First-principles data

amorphous multicomponent oxide with In, Ga and Zn cations in a mole ratio of 2:1:2, In atom (bonded to 6 O; to 5 O without the defect; 3.71 Å from the defect) at an O vacancy (charge +2; the missing O was bonded to 3 In; nearest metals In at 2.3 Å, In at 2.4 Å, In at 2.5 Å, Zn at 3.2 Å and In at 3.4 Å)
functional: r2SCAN
remark: such values missed their lab check, which had only other elements; a learned potential made the glass; includes a lasting rearrangement of the glass
¹¹⁵In quadrupolar coupling constant C_Q: -230 MHz
quadrupolar asymmetry: 0.82

non-crystalline In-Ga oxide of metal composition In:Ga = 2:1, In atom (neighbours O at 2.14, 2.14, 2.15, 2.17, 2.21 and 2.44 Å; nearest metal Ga at 3.18 Å; 2.62 Å from the defect) at interstitial H (charge +1; as a hydroxyl; nearest metals In at 2.5 Å, In at 2.6 Å, In at 2.8 Å, Ga at 2.8 Å and In at 3.1 Å)
functional: HSE06 on r²SCAN geometries
remark: such values missed their lab check, which had only other elements; a learned potential made the glass
¹¹⁵In quadrupolar coupling constant C_Q: 139 MHz
quadrupolar asymmetry: 0.36

amorphous multicomponent oxide with In, Ga and Zn cations in a mole ratio of 10:1:1, In atom (bonded to 6 O; 3.01 Å from the defect) at interstitial H (charge -1; as H on metal; nearest metals In at 1.8 Å, In at 2.6 Å, In at 2.9 Å, In at 3.0 Å and In at 3.1 Å)
functional: HSE06 on r²SCAN geometries
remark: such values missed their lab check, which had only other elements; a learned potential made the glass; the structure isn't a minimum in HSE06; usually not the lowest form at this charge
¹¹⁵In quadrupolar coupling constant C_Q: 233 MHz

amorphous In-Ga-Zn oxide (In:Ga:Zn = 2:3:1), In atom (bonded to 6 O at 2.11 to 2.43 Å), defect-free, quenched sample 8
functional: r²SCAN with semicore states
remark: such values missed their lab check, which had only other elements; a learned potential made the glass
¹¹⁵In quadrupolar coupling constant C_Q: -204 MHz

non-crystalline In-Ga oxide of metal composition In:Ga = 1:1, In atom (bonded to 6 O; 3.90 Å from the defect) at an O vacancy holding one H (charge +1; as H on metal; the missing O was bonded to 2 In and 1 Ga; nearest metals Ga at 1.7 Å, In at 2.2 Å, In at 2.3 Å, In at 3.6 Å and In at 3.7 Å)
functional: r2SCAN
remark: such values missed their lab check, which had only other elements; a learned potential made the glass
¹¹⁵In quadrupolar coupling constant C_Q: -199 MHz
quadrupolar asymmetry: 0.53

non-crystalline In-Zn oxide of metal composition In:Zn = 1:1, In atom (bonded to 5 O; 3.01 Å from the defect) at interstitial H (charge -1; as H on metal; nearest metals In at 1.9 Å, Zn at 2.0 Å, In at 2.2 Å, In at 3.0 Å and In at 3.4 Å)
functional: r2SCAN
remark: such values missed their lab check, which had only other elements; a learned potential made the glass; usually not the lowest form at this charge; includes a lasting rearrangement of the glass; the sign means little, as η is near 1
¹¹⁵In quadrupolar coupling constant C_Q: -111 MHz
quadrupolar asymmetry: 0.99

amorphous multicomponent oxide with In, Ga and Zn cations in a mole ratio of 3:1:1, In atom (bonded to 5 O; 2.57 Å from the defect) at interstitial H (charge -1; as a hydroxyl; nearest metals Ga at 2.5 Å, In at 2.6 Å, In at 2.7 Å, Zn at 2.8 Å and In at 2.8 Å)
functional: r2SCAN
remark: such values missed their lab check, which had only other elements; a learned potential made the glass; it may ionize in a larger cell; metals trap two of the electrons, and in HSE06 such forms are almost never as stable as charge +1
¹¹⁵In quadrupolar coupling constant C_Q: 270 MHz
quadrupolar asymmetry: 0.85

amorphous In-Ga-Zn oxide (In:Ga:Zn = 1:1:2), In atom (bonded to 6 O; 3.93 Å from the defect) at an O vacancy with one H 2.1 Å away (charge -1; as H on metal; the missing O was bonded to 1 Ga and 3 Zn; the metals nearest to the vacant site are Ga at 1.5 Å, Zn at 1.7 Å, Zn at 1.8 Å, Zn at 2.0 Å and Zn at 3.3 Å)
functional: LAK on r²SCAN geometries
remark: such values missed their lab check, which had only other elements; a learned potential made the glass; it may ionize in a larger cell; metals trap two of the electrons, and in HSE06 such forms are almost never as stable as charge +1
¹¹⁵In quadrupolar coupling constant C_Q: -228 MHz

amorphous In2O3, In atom (bonded to 5 O; 2.66 Å from the defect) at interstitial H (charge -1; as a hydroxyl; nearest metals In at 2.3 Å, In at 2.6 Å, In at 2.7 Å, In at 2.9 Å and In at 3.0 Å)
functional: r2SCAN
remark: such values missed their lab check, which had only other elements; a learned potential made the glass; metals trap two of the electrons, and in HSE06 such forms are almost never as stable as charge +1; includes a lasting rearrangement of the glass
¹¹⁵In quadrupolar coupling constant C_Q: -263 MHz
quadrupolar asymmetry: 0.34

non-crystalline In-Ga oxide of metal composition In:Ga = 1:2, In atom (bonded to 5 O and 1 H; to 6 O without the defect; 2.31 Å from the defect) at an O vacancy holding one H (charge +1; as H on metal; the missing O was bonded to 3 In and 1 Ga; nearest metals Ga at 1.9 Å, In at 2.1 Å, In at 2.3 Å, In at 2.7 Å and In at 3.6 Å)
functional: r2SCAN
remark: such values missed their lab check, which had only other elements; a learned potential made the glass
¹¹⁵In quadrupolar coupling constant C_Q: 323 MHz
quadrupolar asymmetry: 0.30

amorphous multicomponent oxide with In, Ga and Zn cations in a mole ratio of 5:1:6, In atom (bonded to 6 O at 2.10 to 2.37 Å), defect-free, quenched sample 5
functional: LAK on r²SCAN geometries
remark: such values missed their lab check, which had only other elements; a learned potential made the glass
¹¹⁵In quadrupolar coupling constant C_Q: -140 MHz

amorphous multicomponent oxide with In, Ga and Zn cations in a mole ratio of 1:4:1, In atom (bonded to 6 O; to 5 O without the defect; 3.77 Å from the defect) at interstitial H (charge -1; as H on metal; nearest metals Ga at 1.8 Å, In at 1.9 Å, Ga at 2.8 Å, Ga at 3.0 Å and Zn at 3.2 Å)
functional: HSE06 on r²SCAN geometries
remark: such values missed their lab check, which had only other elements; a learned potential made the glass; usually not the lowest form at this charge
¹¹⁵In quadrupolar coupling constant C_Q: 446 MHz

amorphous In-Zn oxide (In:Zn = 2:1), In atom (bonded to 6 O; 3.41 Å from the defect) at an O vacancy (charge 0; the missing O was bonded to 3 In and 1 Zn; nearest metals In at 2.0 Å, In at 2.1 Å, In at 2.5 Å, Zn at 2.8 Å and In at 3.0 Å)
functional: LAK on r²SCAN geometries
remark: such values missed their lab check, which had only other elements; a learned potential made the glass; it may ionize in a larger cell
¹¹⁵In quadrupolar coupling constant C_Q: -159 MHz

amorphous In-Zn oxide (In:Zn = 1:2), In atom (bonded to 5 O at 2.08 to 2.30 Å), defect-free, quenched sample 4
functional: LAK on r²SCAN geometries
remark: such values missed their lab check, which had only other elements; a learned potential made the glass
¹¹⁵In quadrupolar coupling constant C_Q: -148 MHz

amorphous multicomponent oxide with In, Ga and Zn cations in a mole ratio of 4:1:1, In atom (with a share of the trapped electrons; neighbours O at 2.13, 2.23, 2.25 and 2.53 Å; nearest metal In at 2.96 Å; 1.79 Å from the defect) at an O vacancy (charge 0; the missing O was bonded to 4 In; nearest metals In at 1.8 Å, In at 2.1 Å, In at 2.2 Å, In at 2.8 Å and In at 3.5 Å)
functional: HSE06 on r²SCAN geometries
remark: such values missed their lab check, which had only other elements; a learned potential made the glass; includes a lasting rearrangement of the glass; the sign means little, as η is near 1
¹¹⁵In quadrupolar coupling constant C_Q: 290 MHz
quadrupolar asymmetry: 0.93

amorphous multicomponent oxide with In, Ga and Zn cations in a mole ratio of 3:2:1, In atom (bonded to 6 O at 2.04 to 2.39 Å), defect-free, quenched sample 5
functional: r²SCAN with semicore states
remark: such values missed their lab check, which had only other elements; a learned potential made the glass
¹¹⁵In quadrupolar coupling constant C_Q: -280 MHz

amorphous multicomponent oxide with In, Ga and Zn cations in a mole ratio of 1:2:1, In atom (bonded to 6 O at 2.05 to 2.30 Å), defect-free, quenched sample 7
functional: LAK on r²SCAN geometries
remark: such values missed their lab check, which had only other elements; a learned potential made the glass
¹¹⁵In quadrupolar coupling constant C_Q: -202 MHz

amorphous multicomponent oxide with In, Ga and Zn cations in a mole ratio of 2:1:3, In atom (neighbours O at 2.18, 2.20, 2.21, 2.23 and 2.33 Å; H at 1.89 Å; nearest metal Zn at 2.99 Å; 1.89 Å from the defect) at an O vacancy holding one H (charge +1; as H on metal; the missing O was bonded to 3 In; nearest metals In at 2.1 Å, In at 2.2 Å, In at 2.6 Å, Ga at 2.7 Å and Ga at 3.2 Å)
functional: LAK on r²SCAN geometries
remark: such values missed their lab check, which had only other elements; a learned potential made the glass
¹¹⁵In quadrupolar coupling constant C_Q: 154 MHz
quadrupolar asymmetry: 0.62

amorphous multicomponent oxide with In, Ga and Zn cations in a mole ratio of 1:3:6, In atom (bonded to 4 O; 3.98 Å from the defect) at an O vacancy holding one H (charge +1; as H on metal; the missing O was bonded to 4 Zn; nearest metals Zn at 1.8 Å, Zn at 2.1 Å, Zn at 2.7 Å, Zn at 2.8 Å and Ga at 3.5 Å)
functional: r2SCAN
remark: such values missed their lab check, which had only other elements; a learned potential made the glass
¹¹⁵In quadrupolar coupling constant C_Q: -275 MHz
quadrupolar asymmetry: 0.78

non-crystalline In-Zn oxide of metal composition In:Zn = 1:5, In atom (bonded to 6 O; 3.31 Å from the defect) at an O vacancy holding two H (charge +2; as one H on metal and a hydroxyl; the missing O was bonded to 2 In and 2 Zn; nearest metals Zn at 1.9 Å, Zn at 1.9 Å, In at 2.6 Å, In at 2.9 Å and Zn at 3.3 Å)
functional: LAK on r²SCAN geometries
remark: such values missed their lab check, which had only other elements; a learned potential made the glass
¹¹⁵In quadrupolar coupling constant C_Q: -273 MHz

non-crystalline In-Zn oxide of metal composition In:Zn = 1:3, In atom (bonded to 5 O; 2.99 Å from the defect) at an O vacancy with one H 3.4 Å away (charge -1; as H on metal; the missing O was bonded to 3 In and 1 Zn; the metals nearest to the vacant site are In at 1.7 Å, Zn at 2.0 Å, Zn at 2.2 Å, Zn at 2.7 Å and Zn at 3.0 Å)
functional: r2SCAN
remark: such values missed their lab check, which had only other elements; a learned potential made the glass; it may ionize in a larger cell; metals trap two of the electrons, and in HSE06 such forms are almost never as stable as charge +1
¹¹⁵In quadrupolar coupling constant C_Q: 175 MHz
quadrupolar asymmetry: 0.73

amorphous In-Zn oxide (In:Zn = 5:1), In atom (bonded to 5 O; to 6 O without the defect; 2.47 Å from the defect) at an O vacancy with one H 2.8 Å away (charge -1; as H on metal; the missing O was bonded to 2 In and 1 Zn; the metals nearest to the vacant site are In at 1.8 Å, Zn at 1.9 Å, In at 2.5 Å, Zn at 2.7 Å and In at 3.6 Å)
functional: HSE06 on r²SCAN geometries
remark: such values missed their lab check, which had only other elements; a learned potential made the glass; it may ionize in a larger cell; metals trap two of the electrons, and in HSE06 such forms are almost never as stable as charge +1
¹¹⁵In quadrupolar coupling constant C_Q: -296 MHz

amorphous In-Ga-Zn oxide (In:Ga:Zn = 2:1:1), In atom (bonded to 5 O; 3.98 Å from the defect) at an O vacancy (charge 0; the missing O was bonded to 1 In, 2 Ga and 1 Zn; nearest metals Ga at 1.6 Å, Ga at 1.6 Å, In at 2.2 Å, Zn at 2.4 Å and In at 3.7 Å)
functional: HSE06 on r²SCAN geometries
remark: such values missed their lab check, which had only other elements; a learned potential made the glass
¹¹⁵In quadrupolar coupling constant C_Q: -227 MHz

amorphous multicomponent oxide with In, Ga and Zn cations in a mole ratio of 2:2:1, In atom (bonded to 5 O; 2.62 Å from the defect) at interstitial H (charge -1; as a hydroxyl; nearest metals In at 2.6 Å, Ga at 2.7 Å, In at 2.8 Å, Ga at 2.8 Å and In at 2.8 Å)
functional: r2SCAN
remark: such values missed their lab check, which had only other elements; a learned potential made the glass; metals trap two of the electrons, and in HSE06 such forms are almost never as stable as charge +1; includes a lasting rearrangement of the glass
¹¹⁵In quadrupolar coupling constant C_Q: -298 MHz
quadrupolar asymmetry: 0.66